DFT results

r2SCAN+rVV10 gives K2AgIrBr6 [P-3m1] a density of 4.63 g cm⁻³, a decomposition energy ΔEd (compound minus competing phases) of 37 meV/atom and an atomisation energy per atom of 3.15 eV atom⁻¹.
r²SCAN predicts that cubic BaZrO3 [Pm-3m] has a density of 6.18 g cm⁻³, a decomposition energy ΔEd (compound minus competing phases) of -52 meV/atom and an atomisation energy per atom of 6.85 eV atom⁻¹. Measurements on it find a density of 6.23 g/cm³ (cubic perovskite, theoretical density).
r²SCAN gives NbCoRu2 [Amm2] a density of 10.56 g cm⁻³, a decomposition energy ΔEd (compound minus competing phases) of 112 meV/atom, an atomisation energy per atom of 6.02 eV atom⁻¹ and an electronic DOS g(EF) of 1.12 per eV per atom.
r²SCAN gives Gd2Co3Ga9 [Cmcm] a density of 8.53 g cm⁻³, a decomposition energy ΔEd (compound minus competing phases) of 1 meV/atom, an atomisation energy per atom of 3.85 eV atom⁻¹ and an electronic DOS g(EF) of 0.35 per eV per atom.
r2SCAN+rVV10 predicts that BaGa2As2 [P21/c] has a density of 5.56 g cm⁻³, a decomposition energy ΔEd (compound minus competing phases) of -30 meV/atom and an atomisation energy per atom of 3.70 eV atom⁻¹. Experiment gives BaGa2As2 (phase not stated) a density of 5.53 g/cm³ (200 K, calculated from X-ray cell).
r²SCAN gives NaCl-type lanthanum monoxide a density of 7.54 g cm⁻³, a decomposition energy ΔEd (compound minus competing phases) of 13 meV/atom, an atomisation energy per atom of 6.44 eV atom⁻¹ and an electronic DOS g(EF) of 0.52 per eV per atom.
r²SCAN gives YAl [Cmcm] a density of 3.76 g cm⁻³, a decomposition energy ΔEd (compound minus competing phases) of 9 meV/atom, an atomisation energy per atom of 4.33 eV atom⁻¹ and an electronic DOS g(EF) of 0.64 per eV per atom. Experiment gives it a density of 3.921 g/cm³ (X-ray density).
r²SCAN predicts that Ca7Ga3N2 [Cmmm] has a density of 3.11 g cm⁻³, a decomposition energy ΔEd (compound minus competing phases) of 19 meV/atom, an atomisation energy per atom of 3.43 eV atom⁻¹ and an electronic DOS g(EF) of 0.46 per eV per atom.
r²SCAN predicts that Sc3GeS2 [Immm] has a density of 3.98 g cm⁻³, a decomposition energy ΔEd (compound minus competing phases) of -12 meV/atom and an electronic DOS g(EF) of 0.29 per eV per atom.
r²SCAN gives NbVCo [Amm2] a density of 8.06 g cm⁻³, a decomposition energy ΔEd (compound minus competing phases) of 21 meV/atom, an atomisation energy per atom of 5.39 eV atom⁻¹ and an electronic DOS g(EF) of 0.86 per eV per atom.
r2SCAN+U predicts that Ge2VO6 [C2/c] has a density of 4.28 g cm⁻³ and a decomposition energy ΔEd (compound minus competing phases) of 97 meV/atom.
r²SCAN predicts that TiMoAs2 [P21/m] has a density of 7.27 g cm⁻³, a decomposition energy ΔEd (compound minus competing phases) of 39 meV/atom, an atomisation energy per atom of 4.66 eV atom⁻¹ and an electronic DOS g(EF) of 0.30 per eV per atom.
r²SCAN predicts that Ce2Tc [I4/mmm] has a density of 10.10 g cm⁻³, a decomposition energy ΔEd (compound minus competing phases) of -39 meV/atom, an atomisation energy per atom of 4.86 eV atom⁻¹ and an electronic DOS g(EF) of 1.00 per eV per atom.
r²SCAN predicts that Sn2Nb2O7 [C2/m] has a density of 5.66 g cm⁻³, a decomposition energy ΔEd (compound minus competing phases) of 100 meV/atom and an atomisation energy per atom of 5.84 eV atom⁻¹.
r²SCAN gives SrZn2O3 [Cmc2_1] a density of 5.21 g cm⁻³, a decomposition energy ΔEd (compound minus competing phases) of 23 meV/atom and an atomisation energy per atom of 4.28 eV atom⁻¹.
r²SCAN gives Cu6MnTaSe8 [F-43m] a density of 5.78 g cm⁻³, a decomposition energy ΔEd (compound minus competing phases) of 18 meV/atom and an atomisation energy per atom of 3.90 eV atom⁻¹.
rev-vdW-DF2 predicts that HgTeSe2 [P4_2/mmc] has a density of 6.32 g cm⁻³, a decomposition energy ΔEd (compound minus competing phases) of 94 meV/atom and an electronic DOS g(EF) of 0.19 per eV per atom.
r²SCAN gives Li2AgIn [F-43m] a density of 5.61 g cm⁻³, a decomposition energy ΔEd (compound minus competing phases) of -5 meV/atom, an atomisation energy per atom of 2.42 eV atom⁻¹ and an electronic DOS g(EF) of 0.31 per eV per atom.
r²SCAN predicts that Pt3Te2 [R32] has a density of 13.12 g cm⁻³, a decomposition energy ΔEd (compound minus competing phases) of 42 meV/atom, an atomisation energy per atom of 4.58 eV atom⁻¹ and an electronic DOS g(EF) of 0.31 per eV per atom.
r²SCAN gives cubic Laves phase YCo2 [Fd-3m] a density of 7.44 g cm⁻³, a decomposition energy ΔEd (compound minus competing phases) of 51 meV/atom, an atomisation energy per atom of 4.61 eV atom⁻¹ and an electronic DOS g(EF) of 1.05 per eV per atom.
r2SCANh gives Tb2MgTiO6 [P2_1/c] a density of 7.17 g cm⁻³ and a decomposition energy ΔEd (compound minus competing phases) of -8 meV/atom.
r²SCAN gives Ir2HfSi [Pnma] a density of 15.98 g cm⁻³, a decomposition energy ΔEd (compound minus competing phases) of 38 meV/atom, an atomisation energy per atom of 7.30 eV atom⁻¹ and an electronic DOS g(EF) of 0.541 per eV per atom.
r2SCAN+rVV10 gives Ta3Be2 [P4/mbm] a density of 13.33 g cm⁻³, a decomposition energy ΔEd (compound minus competing phases) of -3 meV/atom, an atomisation energy per atom of 6.75 eV atom⁻¹ and an electronic DOS g(EF) of 0.69 per eV per atom. Measurements on it find a density of 13.27 g/cm³ (X-ray density).
r2SCAN+rVV10 gives Ca2LaZn [I4/mmm] a density of 3.54 g cm⁻³, a decomposition energy ΔEd (compound minus competing phases) of 13 meV/atom, an atomisation energy per atom of 2.73 eV atom⁻¹ and an electronic DOS g(EF) of 0.74 per eV per atom.